DFT (r2SCAN) predicts that LaBiTe (Pnma) (remark: the crystal is unstable) has a ΔE for Te(s) release of 1.49 eV atom⁻¹. r2SCAN+U fit to orders, Monte Carlo predicts that Ba2CoMoO6 (Fm-3m) (transition: Néel) has a Néel temperature from energy mapping of 26 K. DFT (PBE) gives Mg2Hf3Ta2O13 (P1) a magnetization M of 0.00 μB per atom. DFT (r2SCAN) gives CsSrBr3 (Pnma) a formation energy of -2.29 eV atom⁻¹. r2SCAN+U fit to orders gives LiCoF4 (P21/c) (transition: Néel) a Curie–Weiss temperature ΘCW from exchange parameters fitted to magnetic orderings of -223 K, a magnon bandwidth from energy mapping of 29 meV and a magnon velocity vm by energy-mapping analysis of 12.0 km s⁻¹. r2SCAN+U gives MnB2O4 (P21) a cell volume per atom of 8.4 Å^3/atom. DFT (r2SCAN) predicts that KNa2AuO2 (Ibam) has a calculated Eg of 2.17 eV. DFT (r2SCAN) predicts that UAs2 (P4/nmm) has a formation energy of -0.89 eV atom⁻¹. In experiments on UAs2 (P4/nmm), the formation enthalpy is -252 kJ/mol, or -0.8706 eV/atom (298 K). r2SCAN+U predicts that KLiMn2O5 (P1) has a cell volume per atom of 12.4 Å^3/atom. r2SCAN+rVV10 predicts that BaSrGa6Te8 (R-3m) has a theoretical density of 4.90 g/cm³ and a cohesive energy (E_coh) of 3.43 eV atom⁻¹. DFT (PBE) predicts that KNaTeO3 (P63) has a magnetization M of 0.00 μB per atom. DFT (PBE) predicts that Co3MnO6 (R3) has a cell volume per atom of 8.9 Å^3/atom. DFT (r2SCAN) predicts that Cs2HgNiBr6 (P-6m2) has a magnetization M of 0.00 μB per atom. DFT (r2SCAN) predicts that YTi3Fe6Co2 (P3m1) has a maximum atomic magnetic moment μ_max of 2.63 Bohr magnetons, a magnetization of 0.91 T and a magnitude of the spin polarisation P at the Fermi energy of 29 %. DFT (r2SCAN) gives TaFe3 (Fm-3m) a maximum atomic magnetic moment μ_max of 2.85 Bohr magnetons, a magnetization of 1.30 T, a magnitude of the spin polarisation P at the Fermi energy of 28 % and a ferromagnetic stabilization energy relative to the lowest competing magnetic order of 119 meV per magnetic atom. DFT (r2SCAN) gives UBC (Cmcm) (spin polarisation off) a formation energy of -0.49 eV atom⁻¹. r2SCAN+U gives tetragonal zircon BiVO4 a formation energy of -2.04 eV atom⁻¹. DFT (r2SCAN) predicts that CaGe(BO3)2 (R-3) has a cell volume per atom of 10.0 Å^3/atom. the learned potential PET-MAD, at its own relaxed structure and not DFT's gives Pd10O9 (I-4m2) a volume after relaxation with a machine-learning potential only of 12.41 Å^3/atom, a ML-potential formation energy at its own relaxed geometry of -0.433 eV atom⁻¹ and a MLIP hull distance at the MLIP-optimized geometry of 120 meV per atom. r2SCAN+U gives Mg2NiIrO6 (R3) (remark: the magnetic order is undecided) a maximum atomic magnetic moment μ_max of 1.63 Bohr magnetons and a magnetization of 0.00 T. DFT (r2SCAN) predicts that Er3Cu3Sb4 (I-43d) has a theoretical density of 9.15 g/cm³ and a signed distance to the hull of all other phases (positive above) of 3 meV per atom. hybrid DFT (HSE06) gives Ca5Fe3O8 (F222) an electronic band gap at the HSE06 level of 3.06 eV. r2SCAN+U+rVV10 gives Cs2CrSnCl6 (C2/c) a cell volume per atom of 29.8 Å^3/atom. DFT (r2SCAN) gives Mn3ZnC (Pm-3m) a formation energy of -0.12 eV atom⁻¹.